1. PbSn3Hg4S4 in P3m1, trigonal: rev-vdW-DF2 (remark: doubtful: the cell and its end members may not have kept one structure) mixing energy relative to HgSnS and HgPbS in the P3m1 structure -2.624 meV atom⁻¹